Computed values

Task: estimate the RPBE//rev-vdW-DF2 result for Ti(N(CH3)2)3 adsorbed on Si/Ti-terminated Ti5Si3(0001) (remark: the same calculation in rev-vdW-DF2 missed its lab check; the program warned about an electronic state).
Answer: formation energy (reference phases: Ti(s), CH$_4$(g), NH$_3$(g), H$_2$(g)) 4.61 eV

Q: What does r2SCAN+rVV10 on rescaled rev-vdW-DF2 geometries give for Sc in place of one Si atom in the top plane of the Co/Si-terminated CoSi2(110) surface (remark: the same calculation in rev-vdW-DF2 missed its lab check on pure metals)?
A: The E$_f$(Sc_Si) with respect to solid Sc and Si is -0.62 eV and the E$_{segr}$ from a like site at 3.8 Å depth to this site (negative if exothermic) is -1.14 eV.

Task: estimate the LC-ωPBE-D3(BJ)/SMD//B3LYP-D4 result for the wet chemical oxidation of the Si-Si bond in silicon (cluster model SiH(SiH$_3$)$_2$-SiH$_3$) by aqueous HO$_2$⁻ (6 additional explicit water molecules, 1 M etchant, stepwise oxidation) (remark: this method missed its lab check).
Answer: effective activation Gibbs energy at 25 °C (maximum rise above the lowest preceding minimum, reactants included) 94.8 kJ/mol and log10 k (Eyring, per bond, k in s⁻¹, 25 °C, 1 M etchant) -3.8

Task: estimate the hybrid DFT (HSE06) result for Si on Hf's site next to a vacancy of Hf in HfSiO4 (space group I41/amd) (charge -1, spin 1/2, about C1 symmetry, nucleus: Hf with 8 O at 2.08 to 2.30 Å, 4.24 Å from the atom with the most spin).
Answer: spin-up minus spin-down electron count in the atom's Voronoi cell 0.000 electrons

Q: What does HSE06 on r2SCAN geometries give for an O atom (bonded to 2 In and 2 Zn; 2.69 Å from the defect) at interstitial H (charge -1; as H on metal; nearest metals Zn at 1.6 Å, In at 2.0 Å, Zn at 2.4 Å, Zn at 2.7 Å and Zn at 3.1 Å) in amorphous InZnO_x (In/Zn = 1/1) (remark: such values missed their lab check; a learned potential made the glass; usually not the lowest form at this charge; includes a lasting rearrangement of the glass)?
A: The C_Q(¹⁷O) is -0.62 MHz.

Task: estimate the DFT (r2SCAN) result for interstitial O atom in the vicinity of the a-HfO$_2$/a-InGaZnO$_4$ interface (0.8 Å into amorphous HfO$_2$ from interface 2, bonded to 1 Hf + 1 In + 1 O at charge 0 and to 3 Hf + 1 In at charge -2) (remark: one site in one model; a metastable level in HSE06; not converged with the cell's size; the same calculation in HSE06 missed its lab check).
Answer: trap energy E$_T$ − E$_V$ for the -1/-2 transition, with respect to the a-InGaZnO$_4$ valence band 1.23 eV

Task: estimate the harmonic transition-state theory on RPBE//rev-vdW-DF2 result for the N$_2$H$_4$* → NH$_2$NH* + H* step on ruthenium(0001) carrying 3.1 preadsorbed N,N'-dimethylacetamidinate (Me-amd) ligands per nm² (1.59 nm² cell, Me-amd: N,N'-dimethylacetamidinate).
Answer: log10 of the reverse reaction rate per site in s⁻¹ at unit coverages and 300 °C 0.7

Task: estimate the DFT (r2SCAN) result for the Ge$_{Ta}$ defect in ditantalum nitride (space group P$\bar{3}$1m).
Answer: Ge Bader charge -0.21 e, atomic magnetic moment of germanium 0 μ_B, Ω$_{rel}$ 1.2 Å3, shortest Ge-N interatomic distance 2.25 Å and shortest Ge-Ta interatomic distance 2.77 Å

Q: What does LAK on r2SCAN geometries give for an O atom (bonded to 3 Ga; to 2 Ga without the defect; 2.60 Å from the defect) at interstitial H (charge -1; as H on metal; nearest metals Ga at 1.5 Å, Zn at 2.1 Å, Ga at 2.7 Å, Zn at 2.9 Å and Ga at 3.1 Å) in amorphous Ga-Zn oxide (Ga:Zn = 1:1) (remark: such values missed their lab check; a learned potential made the glass; usually not the lowest form at this charge; includes a lasting rearrangement of the glass; the sign means little, as η is near 1)?
A: The C_Q(¹⁷O) is -3.23 MHz.

Task: estimate the DFT (r2SCAN) result for CdTe:P (F-43m, N_P = 4.5×10²⁰ cm⁻³, 3.12% of Te sites) (ordered doping with neutral centers, lattice parameters constrained to undoped r2SCAN+rVV10 values, excluding spin-orbit coupling) (remark: the same calculation in HSE06 missed its lab check).
Answer: calculated change in the gap between the host-like VBM and CBM on doping -0.030 eV

Q: What does HSE06 ΔSCF on r2SCAN+rVV10 geometries give for a Zr atom (in C9H17N2Zr; bonded to 2 N and 5 C, and to 2 F of the surface) of reacted ZrCp(NMe2)3 (split into C9H17FN2Zr (with F from the slab, on F) and C2H6N (on Si)) on Si(100)-(2×1) with two F atoms per dimer, one at each end (adsorption density 0.85 nm⁻²) (remark: its lab check passed, but had no case like this; its calibration, in a metal, may not carry over; other products may be lower; less sure for a transition metal in a compound)?
A: The Zr 3d5/2 binding energy (referenced to the vacuum level of the adsorbate-free surface, calibrated to one measured line) is 186.38 eV.

Task: estimate the DFT (r2SCAN) result for a Ga atom (bonded to 6 O; 2.93 Å from the defect) at interstitial H (charge -1; as H on metal; nearest metals In at 1.8 Å, In at 2.3 Å, Ga at 2.4 Å, Ga at 2.6 Å and Ga at 2.9 Å) in amorphous InGaO_x (In/Ga = 3/1) (remark: such values missed their lab check; a learned potential made the glass; it may ionize in a larger cell; usually not the lowest form at this charge; the sign means little, as η is near 1).
Answer: ⁷¹Ga quadrupole coupling C_Q (eQV_zz/h) -14.1 MHz and electric field gradient asymmetry parameter 0.90

Task: estimate the r2SCAN ΔSCF on r2SCAN+rVV10 geometries result for an F atom (in C5HF6O2; bonded to C; F-C 1.35 Å; one of 3 alike) of reacted hexafluoroacetylacetone (enol) (split into C5HF6O2 (on Ga and O) and H (on O)) on clean β-Ga$_2$O$_3$(010) slab (adsorption density 0.73 nm⁻²) (remark: not checked against measurements; the surface is metastable, as it has a lower form; other products may be lower).
Answer: core-level F 1s binding-energy shift (relative to F bonded to C in gaseous Hhfac, F-C 1.35 Å) -1.11 eV, initial-state part of the F 1s shift (relative to F bonded to C in gaseous Hhfac, F-C 1.35 Å) -0.15 eV and final-state (screening) part of the F 1s shift (relative to F bonded to C in gaseous Hhfac, F-C 1.35 Å) -0.96 eV

Q: What does rev-vdW-DF2 give for the band of the O-H stretch of OH bonded to Si (one mode per cell) at the reacting site after the step O-SiMe3* + SiH2Cl2 → O-SiH2Cl* + SiMe3Cl (earlier: SiMe3(NMe2) binds at O-H and loses NMe2 as HNMe2) on α-cristobalite SiO2(101) with 4.9 single silanols per nm² (1.6 nm² cell) (remark: not checked against measurements; the product may have lower forms)?
A: The IR band intensity per simulation cell (electric field along the surface normal) is 25 km/mol.

Q: What does r2SCAN-D4//ωB97X-D3(BJ) give for the reactant complex of the gas-phase insertion NbH3Cp2 + SiF2 → NbH2(SiHF2)Cp2 (singlet) (remark: not checked against measurements)?
A: The ΔH(298 K) relative to separated reactants is -68.6 kJ/mol.

Q: What does ωB97M-V/SMD//B3LYP-D4 with no outer waters give for aqueous [Hf(HPO4)2(OH)(H2O)2]⁻ (pentagonal bipyramidal, singlet, ligand bound by 4 phosphoryl O, protonated at phosphoryl O ×2; ligand, in any protonation state: phosphate)?
A: The lowest Wiberg bond order from hafnium to the ligand's P-bound O is 0.50, the WBI_max(Hf–O_P), ligand phosphoryl O is 0.52, the Wiberg index for the hafnium–hydroxide bond is 0.89, the minimum hafnium–water Wiberg bond index is 0.31 and the highest WBI among the Hf–H2O bonds is 0.36.

Q: What does a mean-field microkinetic model on r2SCAN+rVV10//rev-vdW-DF2 (worse than guessing on published processes) give for thermal ALD of Ni2Si on Ni-terminated δ-Ni2Si(100) (axes b < a < c) from Ni(EtCp)2, then SiH2Cl2 (doses: 10 Pa for 2 s then 100 Pa for 10 s, with 5 s purges) (remark: this model missed its lab check; growth from the precursor alone may be false; the model has no sink for the precursor's carbon, so any that stays limits growth; some by-products' volatility is assumed; no growth of Ni2Si, with solid SiC favoured; that may be false, as this functional puts deposition too far uphill)?
A: The net Ni GPC at 200 °C is 0.026 atoms/nm² and the net Si GPC at 200 °C is 0.052 atoms/nm².

Q: What does DFT (LDA) give for a 0°-aligned MgBr$_2$-on-HfSe$_2$ heterobilayer with AbC-BcA stacking order (sites labeled bottom to top, uppercase for anions and lowercase for cations, strained to the same lattice parameter) (remark: not checked against measurements)?
A: The stacking energy relative to AbC AbC is 13.49 meV per unit cell, the interlayer distance between facing atomic planes is 3.145 Å, the potential step (top vacuum minus bottom vacuum) is 81.8 mV, the rigid-layer shear (C) mode frequency is 11.3 1/cm and the rigid-layer breathing mode frequency is 29.5 1/cm.

Task: estimate the hybrid DFT (HSE06) result for Ag on Si's site in 4H-SiC (space group P63mc) (4H polytype, charge -1, spin 1, on the hexagonal site of Si, about C3v symmetry, nucleus: C with 4 Si at 1.87 to 1.89 Å, 2.91 Å from the atom with the most spin, mean of 6 alike).
Answer: smallest-magnitude principal value of the ¹³C hyperfine tensor 5.00 MHz, ¹³C hyperfine tensor eigenvalue with the second-largest absolute value 5.13 MHz, largest-magnitude principal value of the ¹³C hyperfine tensor 11.6 MHz and core contribution to A$_{iso}$(¹³C) -2.26 MHz

Task: estimate the DFT (r2SCAN) result for an In atom (bonded to 5 O; 2.54 Å from the defect) at an O vacancy (charge +2; the missing O was bonded to 1 In, 1 Ga and 1 Zn; nearest metals Ga at 2.2 Å, In at 2.5 Å, Zn at 2.6 Å, In at 3.1 Å and Ga at 3.5 Å) in a-In–Ga–Zn–O with cation ratio In:Ga:Zn = 3:2:1 (remark: such values missed their lab check, which had only other elements; a learned potential made the glass).
Answer: ¹¹⁵In quadrupole coupling C_Q (eQV_zz/h) -273 MHz and electric field gradient asymmetry parameter 0.56

Q: What does B3LYP-D4/C-PCM with no outer waters give for the [CeF5(OH)]²⁻ anion in water (singlet with an octahedral ligand arrangement)?
A: The shortest cerium–fluorine bond length is 2.191 Å, the longest Ce–F bond distance is 2.197 Å and the cerium–hydroxide bond length is 2.217 Å.

Q: What does r2SCAN on r2SCAN+rVV10 geometries give for a C atom (in a molecule with no bond to the surface; bonded to 2 H and 2 C; one of 2 alike) of intact adsorbed Ru(EtCp)2 on bare MgO(100) (coverage 0.71 per nm²)?
A: The initial-state Bader charge of C (no core hole) is 0.22 e, the Bader charge on C in the core-hole state, including the charge of the hole is -1.07 e and the adsorbate Bader electron gain in the core-hole state (overstates charge transfer) is 0.07.

Q: What does DFT (r2SCAN) give for tantalum hopping between interstitial positions in niobium nitride (space group P$\bar{6}$m2)?
A: The Q$_{Bader}$(Ta), lowest-energy state is 1.80 e, the local magnetic moment on Ta in the most stable configuration is 0 μ_B, the defect-induced volume change upon relaxation, lowest-energy state is 33.4 Å3 and the shortest Ta-N distance in the lowest-energy state is 2.11 Å.

Task: estimate the HSE06 on r2SCAN geometries result for an O atom (bonded to 3 In; 2.69 Å from the defect) at an O vacancy holding one H (charge -1; as H on metal; the missing O was bonded to 2 In and 2 Ga; nearest metals In at 1.9 Å, Ga at 2.1 Å, In at 2.2 Å, Ga at 2.3 Å and Ga at 3.4 Å) in amorphous InGaO_x (In/Ga = 2/1) (remark: such values missed their lab check; a learned potential made the glass; it may ionize in a larger cell; metals trap two of the electrons, and in HSE06 such forms are almost never as stable as charge +1; includes a lasting rearrangement of the glass).
Answer: C_Q(¹⁷O) 5.60 MHz